{"formula": "orthorhombic Y3GeO7(011) slab", "sg": "C2221, #20", "xc": "DFT-r2SCAN", "specific surface energy [J m⁻²]": 0.86}
{"formula": "monoclinic Zr2Fe2Ni5(001) slab", "sg": "C2/m, #12", "xc": "DFT-r2SCAN", "specific surface energy [J m⁻²]": 2.16}
{"formula": "triclinic potassium tetraamidozincate(102) slab", "sg": "P-1, #2", "xc": "r2SCAN+rVV10", "specific surface energy [J m⁻²]": 0.28}
{"formula": "tetragonal Nb2CuSi2(221) slab", "sg": "P4/mbm, #127", "xc": "DFT-r2SCAN", "specific surface energy [J m⁻²]": 1.80}